Relaxed structures from a DFT study of these cases:
- an O vacancy with added F near the interface of Al2O3 on In-terminated InAs(001)
- an O vacancy near the interface of Al2O3 on In-terminated InAs(001)

They can include metastable forms and reference structures, such as a clean host or a free molecule. Learned potentials proposed many of the starting structures, and made any amorphous part.

A periodic cell (Al62As40H2In48O103, charge +2), relaxed in r2SCAN:
255
Lattice="12.2171 0 0 0 12.2171 0 -0.1269 -0.2775 28.9809" pbc="T T T"
In 3.262 5.431 0.036
In 2.641 0.179 0.33
In 8.949 6.1 0.538
In 6.305 8.722 0.522
In 11.92 9.056 0.545
In 6.146 2.988 0.619
In 9.209 11.828 0.623
As 1.382 4.147 1.447
As 4.457 7.278 1.662
As 1.477 10.551 1.795
As 10.736 1.312 1.884
As 4.419 1.436 1.853
As 7.431 10.554 2.011
As 7.58 4.535 2.12
As 10.643 7.365 2.062
In 3.027 8.925 3.231
In 2.88 2.95 3.335
In 0.093 5.767 3.251
In 9.176 2.889 3.392
In 9.077 8.978 3.427
In 5.94 5.986 3.5
In 0.036 12.034 3.45
In 5.919 12.11 3.45
As 1.54 7.38 4.813
As 7.605 1.342 4.889
As 4.461 4.363 4.935
As 10.754 4.364 4.9
As 4.49 10.432 4.885
As 10.676 10.481 4.91
As 1.528 1.354 4.959
As 7.573 7.459 4.968
In 6.065 2.846 6.427
In 9.167 5.886 6.4
In -0.008 8.895 6.381
In 3.034 11.985 6.448
In 9.131 12.001 6.417
In -0.021 2.841 6.478
In 3.018 5.925 6.463
In 6.074 8.991 6.463
As 7.635 4.349 7.945
As 1.518 10.424 7.949
As 4.591 1.273 7.985
As 10.665 1.293 7.959
As 1.537 4.348 7.987
As 4.615 7.394 7.973
As 10.707 7.378 7.97
As 7.623 10.49 7.984
In 0.014 11.998 9.449
In 3.056 2.807 9.501
In 9.129 2.795 9.48
In 6.125 5.846 9.515
In 0.029 5.853 9.517
In 3.117 8.944 9.459
In 9.141 8.906 9.465
In 6.13 11.998 9.551
As 10.687 10.479 10.935
As 10.73 4.248 11.004
As 1.692 7.329 10.968
As 7.637 7.378 11.042
As 1.558 1.261 11.057
As 7.638 1.315 11.106
As 4.616 4.267 11.066
As 4.612 10.438 11.062
In 0.167 8.994 12.264
In 9.207 5.792 12.466
In 9.197 11.958 12.539
In -0.012 2.729 12.595
In 3.171 5.825 12.612
In 6.029 8.812 12.61
In 3.14 12.002 12.595
In 6.072 2.767 12.694
As 10.985 7.338 13.654
As 7.67 10.383 14.007
As 1.487 10.486 13.976
As 7.696 4.339 14.105
As 10.723 1.166 14.221
As 1.508 4.314 14.152
As 4.755 1.041 14.333
As 4.634 7.27 14.264
In 9.489 8.867 15.101
In 2.984 2.577 15.377
In 0.113 6.106 15.52
In 2.854 8.954 15.545
In 8.979 2.571 15.563
H 8.745 7.051 15.592
In 6.87 6.289 15.707
In 12.095 11.669 15.706
In 6.417 11.592 16.02
O 7.395 1.378 16.275
O 11.093 9.882 16.273
O 4.643 10.005 16.263
O 1.524 7.291 16.517
O 6.848 8.166 16.704
O 10.955 5.911 16.956
O 1.35 0.017 17.175
Al 5.246 8.66 17.189
O 8.071 10.563 17.24
O 2.404 2.565 17.411
O 9.367 3.158 17.541
O 7.867 5.521 17.505
Al 9.444 6.441 17.509
O 4.499 7.111 17.522
O 2.011 9.597 17.639
O 11.508 1.524 17.703
O 9.433 8.253 17.742
Al 10.807 9.37 17.908
Al 7.232 1.529 18.013
Al 0.967 1.557 17.972
Al 7.756 8.947 18.017
Al 1.352 8.066 18.063
O 6.111 0.183 18.216
Al 1.987 11.143 18.404
Al 8.401 4.16 18.605
Al 3.714 6.061 18.606
O 5.847 9.615 18.603
Al 8.716 11.385 18.628
O 8.726 0.893 18.739
Al 10.281 2.141 18.778
O 6.857 3.13 18.761
O 10.433 10.872 18.777
O 12.021 8.506 18.899
Al 5.144 11.234 19.046
O 3.497 11.57 19.027
Al 2.821 3.015 19.085
O 2.577 4.777 19.115
O 9.503 5.756 19.255
O 2.468 7.292 19.264
O 7.443 7.754 19.421
O 5.182 5.266 19.45
O 1.54 1.963 19.684
O 11.699 3.502 19.715
O 8.073 10.167 19.804
O 0.813 11.528 19.831
Al 6.211 6.609 19.924
Al 5.739 3.622 20.05
O 4.248 2.631 20.068
O 9.288 3.314 20.062
Al 11.252 11.614 20.15
Al 10.808 4.909 20.217
O -0.028 6.146 20.188
Al 6.463 9.19 20.338
O 10.742 1.081 20.368
O 5.088 7.882 20.369
Al 1.635 5.562 20.502
Al 11.578 7.815 20.533
Al 8.875 6.689 20.725
Al 3.383 7.932 20.69
O 9.827 8.178 20.845
O 5.523 10.734 20.812
Al 0.428 2.732 21.019
O 7.289 6.059 21.202
O 2.851 9.478 21.235
Al 1.574 -0.033 21.348
Al 9.877 2.293 21.41
Al 8.922 9.776 21.371
O 2.866 6.459 21.512
O 10.579 10.593 21.472
O 3.311 0.064 21.647
O 5.884 1.07 21.645
Al 4.179 1.637 21.639
O 6.592 3.61 21.58
O 1.432 4.154 21.587
O 10.013 5.597 21.684
O 0.262 8.264 21.919
O 7.312 8.841 21.957
Al 4.02 10.632 21.979
O 0.897 1.363 22.102
O 8.236 11.237 22.243
Al 6.53 11.739 22.294
O 11.218 2.894 22.383
O 0.791 10.986 22.408
O 8.668 1.733 22.497
Al 1.558 9.39 22.53
Al 6.942 2.184 22.615
Al 6.951 5.184 22.727
O 3.781 2.703 22.915
O 5.132 5.188 22.963
Al 3.848 6.402 22.985
O 4.7 7.92 23.019
Al 11.381 10.834 23.069
O 5.316 10.884 23.206
Al 1.289 4.564 23.346
O -0.041 5.668 23.382
Al 6.405 8.179 23.392
Al 8.889 0.182 23.509
O 10.773 0.272 23.488
O 8.424 4.461 23.453
Al 10.264 5.248 23.482
Al -0.098 1.644 23.569
O 2.957 10.403 23.608
O 7.06 0.542 23.801
Al -0.043 7.498 23.754
O 1.763 8.22 23.801
Al 4.7 3.745 23.918
O 2.678 5.515 24.049
O 7.082 6.634 23.962
O 11.515 9.419 24.105
O 6.295 2.895 24.151
O 10.327 6.91 24.204
O 0.868 3.132 24.261
Al 4.213 11.307 24.482
O 8.869 11.266 24.935
O 4.452 0.7 25.031
Al 8.307 3.646 25.046
O 6.47 9.063 24.979
Al 2.632 9.158 25.064
O 0.651 0.857 25.174
O 10.072 4.137 25.163
Al 6.429 1.278 25.343
O 4.464 4.558 25.533
O 0.285 7.527 25.621
Al 7.409 10.438 25.568
Al 3.292 5.909 25.723
O 3.546 7.706 25.712
O 8.144 2.007 25.813
Al 1.245 2.438 25.847
Al 7.254 6.411 25.772
O 4.144 10.141 25.808
Al 11.947 9.297 25.866
Al 10.385 6.96 25.959
O 1.399 10.128 25.992
O 7.225 4.625 26.1
Al 5.143 8.414 26.24
O 6.38 11.726 26.225
O 11.351 10.954 26.344
Al 0.666 11.775 26.396
O 8.694 7.106 26.456
Al 4.047 1.415 26.606
O 2.74 2.451 26.627
O 5.815 6.863 26.617
Al 9.663 11.121 26.565
O 5.598 2.265 26.668
Al 10.86 4.033 26.745
Al 5.635 4.062 26.762
O 10.643 8.501 26.828
O 0.137 3.137 26.982
O 11.318 5.728 26.959
O 8.343 9.953 26.958
O 2.205 5.654 27.069
Al 0.673 6.61 27.125
Al 5.048 10.98 27.147
Al 8.685 1.783 27.543
O 3.977 0 27.716
O 9.455 0.204 27.669
O 10.008 2.91 27.819
Al 9.068 8.565 27.759
O 5.445 9.399 27.759
O 0.944 0.382 27.954
H 9.06 5.041 28.026
O 4.991 4.25 28.39
O 0.863 7.668 28.437
O 7.493 1.605 28.766
In 11.891 2.074 28.783
O 8.02 7.717 28.936
O 10.015 9.758 28.914

A periodic cell (Al62As40H2In48O103), relaxed in r2SCAN:
255
Lattice="12.2171 0 0 0 12.2171 0 -0.1269 -0.2775 28.9809" pbc="T T T"
In 3.259 5.458 0.011
In 2.654 0.188 0.33
In 6.3 8.737 0.514
In 11.941 9.044 0.541
In 6.141 3.018 0.619
In 8.947 6.116 0.569
In 9.235 11.817 0.648
As 1.379 4.183 1.444
As 4.444 7.305 1.661
As 1.468 10.575 1.801
As 10.737 1.341 1.888
As 4.409 1.473 1.858
As 7.415 10.58 2.01
As 7.557 4.564 2.141
As 10.635 7.4 2.086
In 3.02 8.959 3.246
In 2.872 2.997 3.345
In 0.087 5.8 3.271
In 9.167 2.921 3.405
In 9.062 9.022 3.45
In 5.92 6.027 3.517
In 0.027 12.068 3.465
In 5.912 12.147 3.46
As 1.519 7.431 4.83
As 7.583 1.393 4.903
As 10.733 4.41 4.913
As 4.467 10.483 4.897
As 10.649 10.539 4.931
As 1.507 1.409 4.964
As 4.436 4.42 4.96
As 7.543 7.512 4.982
In 9.145 5.947 6.42
In 12.185 8.955 6.41
In 6.049 2.904 6.459
In 12.179 2.897 6.504
In 2.999 5.995 6.501
In 6.043 9.041 6.493
In 3.01 12.047 6.469
In 9.105 12.066 6.456
As 4.56 1.338 8
As 10.628 1.379 7.987
As 1.509 4.419 8.006
As 7.605 4.433 7.966
As 10.669 7.446 7.989
As 4.563 7.486 8.022
As 1.475 10.508 7.965
As 7.583 10.551 8.002
In 3.036 2.887 9.537
In 9.117 2.912 9.531
In 0.003 5.932 9.548
In 9.101 8.977 9.505
In 3.064 9.059 9.526
In -0.032 12.079 9.491
In 6.082 5.921 9.557
In 6.079 12.048 9.587
As 1.622 7.438 11
As 10.641 10.555 10.968
As 1.515 1.35 11.067
As 7.591 1.404 11.078
As 10.735 4.344 11.063
As 4.581 4.351 11.095
As 7.578 7.472 11.075
As 4.522 10.578 11.143
In 0.11 9.085 12.359
In 9.212 5.933 12.497
In 9.141 12.074 12.543
In 3.075 5.896 12.638
In 3.054 -0.039 12.734
In 0.041 2.841 12.685
In 5.999 2.77 12.723
In 5.944 8.904 12.654
As 10.821 7.566 13.781
As 7.712 4.33 14.001
As 7.481 10.614 13.991
As 1.416 10.605 14.055
As 10.728 1.215 14.21
As 1.594 4.353 14.216
As 4.571 7.324 14.278
As 4.455 1.451 14.462
H 8.321 7.378 15.051
In 9.255 9.164 15.19
In 0.096 6.14 15.38
In 8.957 2.602 15.513
In 6.896 6.269 15.555
In 2.761 8.998 15.574
In 5.974 11.871 15.804
In 12.028 11.79 15.86
In 3.529 3.613 15.993
O 7.359 1.418 16.195
O 11.039 9.948 16.27
O 4.573 9.987 16.32
O 1.433 7.367 16.425
O 10.997 5.735 16.843
O 6.693 7.96 16.798
O 1.422 -0.049 17.222
O 8.261 10.271 17.206
O 8.002 5.394 17.332
Al 5.147 8.615 17.254
O 2.387 2.549 17.499
O 9.428 3.041 17.517
Al 9.558 6.264 17.527
O 9.43 8.049 17.622
O 11.565 1.359 17.7
O 2.022 9.525 17.703
O 4.277 7.194 17.822
Al 10.724 9.291 17.847
Al 7.278 1.426 17.931
Al 1.041 1.5 17.988
Al 1.276 8.005 18.039
Al 7.741 8.739 17.973
O 6.122 0.094 18.091
Al 4.02 5.51 18.106
Al 2.022 11.073 18.443
Al 8.432 4.058 18.538
O 8.754 0.746 18.633
O 5.887 9.552 18.612
Al 8.733 11.23 18.575
O 6.929 2.998 18.738
Al 10.314 2.014 18.753
O 11.911 8.415 18.824
O 10.446 10.762 18.798
Al 5.192 11.169 19.012
Al 2.838 2.984 19.15
O 2.704 4.757 19.122
O 3.543 11.489 19.062
O 9.496 5.632 19.25
O 5.379 5.134 19.336
O 2.065 7.276 19.411
O 7.473 7.656 19.437
O 11.707 3.38 19.697
O 1.589 1.873 19.753
O 8.08 10.121 19.837
O 0.837 11.458 19.85
O 9.307 3.208 20.038
Al 5.83 3.511 20.027
Al 6.181 6.559 19.955
O 4.302 2.57 20.081
Al 11.273 11.516 20.142
Al 10.802 4.788 20.239
O 12.124 6.036 20.192
Al 6.501 9.145 20.348
O 10.722 0.967 20.351
Al 1.694 5.656 20.375
Al 3.364 7.848 20.45
O 5.123 7.861 20.447
Al 11.59 7.731 20.482
Al 8.869 6.621 20.704
O 9.835 8.101 20.829
O 5.578 10.711 20.799
Al 0.488 2.715 21.023
O 7.285 6.031 21.23
O 2.921 9.382 21.198
Al 1.602 -0.056 21.342
Al 9.91 2.204 21.386
Al 8.951 9.715 21.378
O 1.452 4.185 21.522
O 2.971 6.44 21.459
O 10.604 10.521 21.484
Al 4.217 1.583 21.64
O 6.646 3.554 21.578
O 3.343 0.013 21.657
O 5.927 1.029 21.651
O 9.98 5.509 21.687
O 0.245 8.214 21.892
Al 4.058 10.562 21.939
O 7.349 8.8 21.977
O 0.931 1.331 22.124
O 8.274 11.184 22.271
Al 6.567 11.689 22.28
O 11.241 2.843 22.358
Al 1.595 9.306 22.442
O 0.835 10.925 22.395
O 8.707 1.685 22.506
Al 6.981 2.142 22.626
Al 6.983 5.145 22.734
O 3.809 2.653 22.914
O 5.174 5.149 22.95
Al 3.908 6.393 22.928
Al 11.423 10.79 23.053
O 4.757 7.88 23.18
O 5.348 10.842 23.188
Al 1.313 4.577 23.281
O -0.046 5.648 23.387
Al 6.463 8.144 23.423
Al 8.924 0.138 23.513
O 10.81 0.228 23.483
O 8.435 4.41 23.474
Al 10.265 5.225 23.48
Al -0.079 1.625 23.558
O 2.992 10.349 23.578
Al -0.05 7.486 23.731
O 7.09 0.507 23.812
O 1.738 8.206 23.786
Al 4.718 3.719 23.899
O 2.708 5.519 24
O 7.143 6.596 23.984
O 11.494 9.392 24.113
O 6.309 2.858 24.158
O 0.899 3.138 24.227
O 10.32 6.886 24.208
Al 4.23 11.276 24.439
O 4.468 0.658 25.027
Al 2.639 9.143 25.02
O 6.526 9.052 25.002
O 8.899 11.266 24.969
Al 8.32 3.624 25.067
O 0.659 0.863 25.175
O 10.084 4.116 25.176
Al 6.448 1.256 25.343
O 4.467 4.542 25.513
O 0.276 7.513 25.62
Al 7.436 10.437 25.587
Al 3.297 5.909 25.678
O 3.519 7.708 25.743
O 8.155 1.992 25.836
Al 1.265 2.453 25.815
Al 7.274 6.395 25.786
O 4.169 10.126 25.782
Al 11.957 9.291 25.856
Al 10.406 6.956 25.961
O 1.412 10.126 25.966
O 7.235 4.606 26.121
Al 5.143 8.404 26.209
O 6.405 11.721 26.247
O 11.37 10.947 26.365
Al 0.684 11.772 26.387
O 8.714 7.091 26.483
Al 4.055 1.389 26.59
O 2.751 2.427 26.614
O 5.819 6.855 26.598
Al 9.684 11.118 26.593
O 5.598 2.248 26.664
Al 5.629 4.046 26.747
Al 10.883 4.025 26.744
O 10.659 8.496 26.843
O 0.163 3.135 26.97
O 2.212 5.634 27.035
O 11.329 5.719 26.968
O 8.361 9.954 26.986
Al 0.687 6.597 27.113
Al 5.051 10.966 27.125
Al 8.698 1.785 27.561
O 3.981 -0.019 27.712
O 9.464 0.202 27.698
O 5.443 9.386 27.746
O 10.035 2.903 27.823
Al 9.08 8.555 27.768
O 0.953 0.374 27.956
H 9.088 5.034 28.077
O 4.984 4.256 28.375
O 0.881 7.628 28.451
O 7.504 1.649 28.783
In 11.916 2.075 28.776
O 10.034 9.753 28.929
O 8.019 7.727 28.95

A periodic cell (Al62As40H2In48O103), relaxed in r2SCAN:
255
Lattice="12.2171 0 0 0 12.2171 0 -0.1269 -0.2775 28.9809" pbc="T T T"
In 3.298 5.458 0.025
O 10.144 10.05 0.024
In 2.714 0.206 0.335
In 6.31 8.759 0.528
In 11.951 9.039 0.507
In 6.175 3.021 0.624
In 8.95 6.139 0.562
In 9.229 11.863 0.645
As 1.39 4.202 1.439
As 4.442 7.329 1.65
As 1.469 10.594 1.769
As 10.734 1.361 1.905
As 4.424 1.508 1.869
As 7.407 10.62 2.002
As 7.559 4.593 2.141
As 10.641 7.417 2.074
In 2.998 8.978 3.217
In 2.862 3.019 3.338
In 0.081 5.809 3.251
In 9.161 2.944 3.397
In 9.061 9.048 3.408
In 0.026 12.068 3.444
In 5.902 6.05 3.502
In 5.899 12.164 3.458
As 1.503 7.451 4.804
As 1.486 1.429 4.94
As 7.563 1.419 4.886
As 10.718 4.433 4.899
As 4.411 4.451 4.948
As 7.523 7.552 4.94
As 4.442 10.501 4.876
As 10.63 10.559 4.909
In 6.025 2.932 6.428
In 9.1 5.97 6.365
In 12.157 8.963 6.373
In 2.981 12.069 6.432
In 9.073 12.082 6.425
In 12.15 2.903 6.479
In 2.961 6.019 6.483
In 6.028 9.072 6.462
As 7.575 4.464 7.928
As 10.601 7.474 7.932
As 1.441 10.528 7.915
As 4.518 1.375 7.955
As 10.587 1.39 7.957
As 1.438 4.462 7.981
As 4.559 7.499 7.979
As 7.543 10.592 7.989
In 3.05 9.08 9.441
In 12.121 12.057 9.441
In 2.992 2.933 9.468
In 9.077 2.935 9.484
In 6.055 5.94 9.53
In 12.081 5.934 9.508
In 9.056 8.996 9.466
In 6.031 12.112 9.555
As 1.514 7.489 10.845
As 1.413 1.412 10.952
As 7.541 1.474 11.048
As 4.526 4.383 11.043
As 10.593 10.543 10.955
As 10.605 4.377 11.086
As 7.576 7.47 11.057
As 4.492 10.588 11.07
In 0.07 9.06 12.338
In 2.907 5.938 12.446
In 9.084 -0.109 12.471
In 2.952 -0.007 12.532
In 12.156 2.839 12.634
In 9.108 5.941 12.621
In 5.989 8.963 12.58
In 6.018 2.907 12.708
As 10.953 7.425 13.819
As 4.321 7.468 14.016
As 7.538 10.61 13.963
As 1.256 10.779 13.956
As 1.583 4.33 14.094
As 10.608 1.26 14.172
As 4.427 1.355 14.237
As 7.436 4.6 14.213
In 9.355 9.085 15.027
In 8.716 2.629 15.327
In 2.881 9.347 15.309
In 0.058 5.874 15.515
H 8.334 7.737 15.551
In 3.557 3.439 15.716
In 5.881 11.837 15.659
In 5.505 5.824 15.846
In 11.885 11.849 15.892
O 7.174 1.328 15.999
O 4.683 9.977 16.167
O 11.032 9.928 16.251
O 10.945 5.019 16.736
O 6.509 7.544 16.767
O 1.336 6.767 17.06
O 1.321 0.108 17.191
Al 5.172 8.593 17.174
O 4.103 7.162 17.269
O 2.415 2.698 17.427
O 9.001 2.663 17.376
O 1.813 9.631 17.394
O 8.544 9.706 17.381
O 9.784 7.607 17.513
Al 8.012 7.985 17.539
O 11.48 1.542 17.67
Al 9.812 5.851 17.682
Al 7.223 1.293 17.751
O 8.145 5.271 17.771
Al 10.529 9.232 17.799
O 6.06 -0.056 17.911
Al 0.968 1.685 17.944
Al 2.807 6.277 17.968
Al 1.168 8.198 18.097
Al 1.919 11.139 18.326
O 8.646 0.465 18.436
Al 8.203 3.717 18.525
Al 10.008 1.719 18.624
O 5.708 9.497 18.574
Al 8.67 10.969 18.576
O 6.707 2.728 18.705
O 10.432 10.725 18.794
O 11.882 8.545 18.914
O 3.463 11.424 18.943
Al 5.125 11.122 18.958
Al 2.849 3.124 19.096
O 2.554 4.9 19.105
O 2.389 7.535 19.24
O 7.588 7.633 19.3
O 5.509 5.061 19.391
O 9.971 5.871 19.439
O 1.503 2.107 19.663
O 9.158 2.956 19.829
O 0.834 11.475 19.828
Al 6.348 6.45 19.868
Al 5.795 3.484 20.036
O 8.017 10.204 19.968
O 4.207 2.627 20.132
Al 11.251 11.491 20.126
O 10.676 0.927 20.244
O 11.564 3.478 20.158
Al 6.573 9.102 20.191
O 0.199 6.24 20.347
O 5.254 7.761 20.356
Al 11.097 5.068 20.483
Al 3.541 7.908 20.526
Al 1.811 5.585 20.611
Al 11.608 7.884 20.574
Al 9.005 6.651 20.737
O 5.568 10.709 20.748
O 9.863 8.177 20.943
Al 0.568 2.733 21.162
O 7.435 6.064 21.229
O 2.99 9.401 21.247
Al 1.632 -0.122 21.342
Al 10.067 2.32 21.257
Al 8.932 9.738 21.433
O 3.025 6.515 21.483
O 10.633 10.531 21.505
O 3.378 0.018 21.604
O 5.961 1.059 21.624
O 6.708 3.566 21.562
Al 4.239 1.602 21.658
O 1.573 4.173 21.678
O 10.109 5.59 21.841
O 7.353 8.799 21.942
Al 4.133 10.599 21.929
O 0.288 8.294 21.987
O 1.038 1.299 22.129
Al 6.622 11.713 22.227
O 8.313 11.184 22.341
O 8.827 1.72 22.402
O 0.881 10.909 22.419
O 11.32 2.738 22.501
Al 1.688 9.326 22.52
Al 7.089 2.155 22.584
Al 7.06 5.156 22.697
O 5.243 5.165 22.948
O 3.892 2.647 22.97
Al 3.989 6.404 22.953
O 4.802 7.912 23.134
Al 11.465 10.752 23.072
O 5.4 10.907 23.175
Al 1.387 4.58 23.435
Al 6.515 8.157 23.389
Al 9.012 0.203 23.467
O 10.897 0.187 23.517
O 8.502 4.445 23.49
O 0.037 5.659 23.487
Al -0.003 1.561 23.596
Al 10.308 5.248 23.609
O 3.043 10.377 23.608
O 7.17 0.588 23.77
Al 0.01 7.513 23.815
Al 4.823 3.731 23.909
O 1.801 8.223 23.858
O 2.79 5.565 24.038
O 7.191 6.618 23.983
O 6.429 2.906 24.157
O 11.541 9.398 24.194
O 1.007 3.108 24.296
O 10.402 6.912 24.308
Al 4.293 11.308 24.445
O 4.529 0.688 25.041
O 6.582 9.078 24.976
O 8.954 11.346 24.958
Al 8.333 3.638 25.064
Al 2.702 9.176 25.078
O 0.734 0.836 25.217
O 10.108 4.156 25.231
Al 6.523 1.284 25.325
O 4.537 4.552 25.522
Al 7.511 10.464 25.545
Al 3.398 5.944 25.713
O 0.348 7.534 25.7
Al 7.338 6.422 25.782
O 3.599 7.743 25.77
O 4.235 10.161 25.792
O 8.212 2.017 25.858
Al 1.327 2.423 25.882
Al 12.009 9.294 25.933
O 1.469 10.13 26.039
O 7.291 4.638 26.142
Al 10.468 6.962 26.058
Al 5.227 8.437 26.207
O 6.477 11.743 26.218
O 11.416 10.941 26.438
Al 0.733 11.766 26.439
O 8.762 7.133 26.512
Al 4.13 1.41 26.61
O 5.874 6.873 26.59
Al 9.729 11.194 26.565
O 5.67 2.273 26.663
O 2.804 2.419 26.702
Al 10.922 4.029 26.786
Al 5.693 4.07 26.763
O 8.452 9.98 26.941
O 0.186 3.109 26.998
O 2.291 5.644 27.049
O 11.399 5.712 27.028
O 10.752 8.475 26.984
Al 5.137 10.996 27.123
Al 0.76 6.592 27.169
Al 8.734 1.816 27.582
O 4.07 0 27.735
O 9.52 0.243 27.707
O 5.532 9.416 27.738
Al 9.111 8.601 27.806
O 10.059 2.938 27.879
O 0.996 0.389 27.992
H 9.09 5.057 28.072
O 5.032 4.27 28.386
O 0.96 7.575 28.543
O 7.541 1.633 28.807
In 11.937 2.078 28.815
O 8.027 7.757 28.96
